DFT results

Formula	Case	Method	Remark	Result
SnCl2 + N2H4 → Sn(NH2NH)Cl + HCl (gas-phase protonolysis)	-	ωB97M-V//ωB97X-D3(BJ)	-	heat of reaction ΔH at 298 K 72.1 kJ/mol; molar Gibbs energy change on reaction at 100 °C and a pressure of 1 bar 78.2 kJ/mol; molar Gibbs energy change on reaction at 200 °C and a pressure of 1 bar 79.7 kJ/mol; molar Gibbs energy change on reaction at 300 °C and a pressure of 1 bar 80.9 kJ/mol; molar Gibbs energy change on reaction at 400 °C and a pressure of 1 bar 82.0 kJ/mol
gas-phase reaction Al(C2H5)2(acac) → Al(CH3C(O)CHC(CH2)O)(C2H5) + C2H6	acac: acetylacetonate	PBE0-D3(BJ)	not checked against measurements	ΔH_rxn at 298 K 99.5 kJ/mol; reaction entropy change, ΔSr, at 298 K and 1 bar 145 J/(mol K)